First-principles data

ScNi5Al4 (space group P4/mmm), (110)-oriented surface, 6.1 Å film | DFT-LDA | work function 4.45 eV
Zr4NiZn3 (space group P4/mmm), (110)-oriented surface, 4.6 Å film | DFT (PBEsol) | computed band gap 0.00 eV
Ir4Rh (space group R-3m), (10-11)-oriented surface, 9.3 Å film | mBEEF | density of states within about 0.2 eV of the Fermi level 1.220 states/eV per atom
NaAu3ZrTe4 (space group P-43m), neutral zirconium antisite on the sodium site, 36-atom cell | r2SCAN meta-GGA | mean outward shift of the defect site's first shell of neighbours -0.144 Å | largest shift of a host atom 0.144 Å
In3AlN2As2 (space group Pm) | r2SCAN meta-GGA | lattice constant a 6.611 Å | lattice constant b 3.813 Å | lattice constant c 12.61 Å
Ba2Ca2Sn2As3P (space group Cm) | DFT-LDA (remark: doubtful: it includes the strain energy of another functional's geometry) | energy of mixing from BaCaSnAs2 and BaCaSnP2 in the Cmc21 structure 6.560 meV/atom
PtVMoSe6 (space group Cm), two-dimensional structure, 2 layers | rMS-RPBEl | work function 5.32 eV
Cd3ZnTe3Se (space group Cm) | optB88-vdW (remark: doubtful: it includes the strain energy of another functional's geometry) | energy of mixing from Cd3ZnTe4 and Cd3ZnSe4 in the I-42m structure 6.720 meV/atom
MoPtPdNi (space group P4mm), (110)-oriented surface, 7.7 Å film | r2SCAN meta-GGA | mean distance to the nearest neighbour 2.538 Å | distance between the film's outermost nuclei 5.856 Å | shortest distance between two atoms 2.427 Å
CaYCu2Ga4 (space group Amm2) | r2SCAN+SOC (remark: doubtful: it includes the strain energy of another functional's geometry) | formation energy -0.50 eV/atom
TlAlI4 (space group P21/c), neutral iodine monovacancy (site 4 of 4), 24-atom cell | DFT (PBEsol) | net spin moment of the cell 1 μB | largest spin moment on one atom 0.258 μB
In4AlAs3Sb2 (space group R3m), (11-20) surface, 8.7 Å film | r2SCAN meta-GGA | electron affinity 3.84 eV
Ag2CuAsS4 (space group I-4), Hg substituting for Ag (site 1 of 2), 1 in 8 | PET-OMAD-S (machine-learned potential) | substitution energy 0.17 eV
BaPt2Ga2 (space group I4/mmm), barium-site potassium, 1 in 5 | vdW-DF | density of states within about 0.4 eV of the Fermi level 0.498 states/eV per atom
ZrNbMn2 (space group P4/mmm) | DFT (PBEsol) (remark: without LO-TO splitting) | highest zone-center phonon frequency 271 cm-1
zirconium monosulfide (space group I41md), zirconium-site molybdenum, 1 in 18 | MACE-MPA-0 (machine-learned potential) | substitution energy 2.84 eV
CsMg2Zn2As3 (space group P-4m2), neutral As vacancy (4-fold site), 32-atom cell | r2SCAN meta-GGA | mean outward shift of the defect site's first shell of neighbours -0.152 Å | largest shift of a host atom 0.253 Å
Ba2Au3SnSb4 (space group C222), Sr substituting for Ba, 1 in 6 | r2SCAN+rVV10 | density of states within about 0.4 eV of the Fermi level 0.304 states/eV per atom
Ta3WCr8 (space group P3m1), chromium-site vanadium (site 2 of 4), 1 in 24 | r2SCAN meta-GGA | density of states within about 0.4 eV of the Fermi level 0.996 states/eV per atom
MgCd2Hg2Te5 (space group Imm2), (010)-oriented surface, 4.6 Å film | r2SCAN meta-GGA | ionization energy 5.51 eV
Ta2GaC MAX phase, tantalum-site molybdenum, 1 in 16 | DFT (PBEsol) | substitution energy 0.82 eV
Al6C3N2 (space group R-3m), aluminum-site indium (next to 1 C and 3 N), 1 in 18 | rMS-RPBEl (remark: doubtful: it includes the strain energy of another functional's geometry) | substitution energy 2.37 eV
NaLiTe (space group Pnma), (010)-oriented surface, 4.6 Å film | rSCAN | ionization energy 4.53 eV
H4CoO2Br2 (space group C2/m), neutral hydrogen monovacancy, 27-atom cell | HSE12s (remark: doubtful: the result may have an error that comes from the set-up or the analysis) | largest spin moment on one atom 3.034 μB
Cu2CdSnTe4 (space group I-42m), cadmium-site palladium, 1 in 4 | r2SCAN meta-GGA | lattice constant a 6.207 Å | lattice constant c 12.34 Å | mean distance from the doped site to its 4 nearest neighbours 2.638 Å | change in volume per atom -1.810 %
ordered WS0.5Se1.5 (space group P3m1), tungsten-site antimony (site 4 of 4), 1 in 12 | rVV10 | substitution energy 4.26 eV
ordered Sn0.125Ge0.8125Si0.0625 (space group Cm), neutral germanium monovacancy (site 11 of 13), 32-atom cell, from the pure elements | PET-OMat-S (machine-learned potential) | formation energy 1.61 eV
SrAuAg (space group P-6m2), (11-20)-oriented surface, 7.1 Å film | DFT (PBEsol) (remark: doubtful) | work function 3.52 eV
TiNbWAl (space group P4mm), (110) surface, 9.2 Å film | r2SCAN meta-GGA | surface energy 2.39 J/m2
BaZn2 (space group Imma), La substituting for Ba, 1 in 8 | r2SCAN meta-GGA | substitution energy -0.37 eV
tetragonal sodium thioantimonate (space group P-421c), neutral hydrogen interstitial, 32-atom cell | SCAN+rVV10 | net spin moment of the cell 1 μB | largest spin moment on one atom 0.183 μB
Mg14GaSn (space group Amm2), neutral Ga-on-Mg antisite (site 2 of 7), 32-atom cell | r2SCAN meta-GGA | mean outward shift of the defect site's first shell of neighbours -0.044 Å | largest shift of a host atom 0.080 Å